Formula & Symmetry & System & Theory & Result \\
\hline
YFe2C6 & P6/mmm, No. 191 & at the lattice parameters of YFe2O6 & PBEsol+DMFT & largest paramagnetic-state d-shell local moment at long times 2.028 Bohr magnetons; max. d-shell μ_inst 2.604 Bohr magnetons \\
Ni5Cu2Au2 & Immm, No. 71 & (001) biaxial strain, ε = +2% & PBEsol+DMFT & largest paramagnetic-state d-shell local moment at long times 0.359 Bohr magnetons; max. d-shell μ_inst 1.022 Bohr magnetons; quasiparticle mass enhancement factor m*/mb 2.484 \\
Cu2Se3 & R-3m, No. 166 & at the lattice parameters of Cu2Te3 & PBEsol+DMFT & largest paramagnetic-state d-shell local moment at long times 0.015 Bohr magnetons; max. d-shell μ_inst 0.495 Bohr magnetons; quasiparticle mass enhancement factor m*/mb 1.009 \\
CoAlGe & P4/nmm, No. 129 & - & PBEsol+DMFT & largest paramagnetic-state d-shell local moment at long times 0.249 Bohr magnetons; max. d-shell μ_inst 1.351 Bohr magnetons; quasiparticle mass enhancement factor m*/mb 1.426 \\
Fe6CN2 & P-31m, No. 162 & at 15 gigapascals & PBEsol+DMFT & largest paramagnetic-state d-shell local moment at long times 0.755 Bohr magnetons; max. d-shell μ_inst 1.929 Bohr magnetons; quasiparticle mass enhancement factor m*/mb 2.072 \\
VAu4 & C2/m, No. 12 & under +3.6% shear between [010] and [100] & PBEsol+DMFT & largest paramagnetic-state d-shell local moment at long times 2.789 Bohr magnetons; max. d-shell μ_inst 3.106 Bohr magnetons \\
Sc2TiC2 & C2/m & on the lattice of Sc2MnC2 & PBEsol+DMFT & largest paramagnetic-state d-shell local moment at long times 0.124 Bohr magnetons; max. d-shell μ_inst 1.547 Bohr magnetons; quasiparticle mass enhancement factor m*/mb 1.062 \\
YNi2B2 & Fddd, No. 70 & - & PBEsol+DMFT & largest paramagnetic-state d-shell local moment at long times 0.038 Bohr magnetons; max. d-shell μ_inst 1.067 Bohr magnetons; quasiparticle mass enhancement factor m*/mb 1.095 \\
IrCo2Cu2Al & Imm2, No. 44 & at 6 gigapascals & PBEsol+DMFT & largest paramagnetic-state d-shell local moment at long times 0.865 Bohr magnetons; max. d-shell μ_inst 1.575 Bohr magnetons; quasiparticle mass enhancement factor m*/mb 2.297 \\
NbCo3 & I4/mmm & - & PBEsol+DMFT & largest paramagnetic-state d-shell local moment at long times 0.428 Bohr magnetons; max. d-shell μ_inst 1.727 Bohr magnetons; quasiparticle mass enhancement factor m*/mb 1.652 \\
Cu3Au-type VPt3 & - & - & PBEsol+DMFT & largest paramagnetic-state d-shell local moment at long times 1.321 Bohr magnetons; max. d-shell μ_inst 2.201 Bohr magnetons; quasiparticle mass enhancement factor m*/mb 2.051 \\
CaCuOS & P4/nmm, No. 129 & - & PBEsol+DMFT & largest paramagnetic-state d-shell local moment at long times 0.004 Bohr magnetons; max. d-shell μ_inst 0.154 Bohr magnetons; quasiparticle mass enhancement factor m*/mb 1.000 \\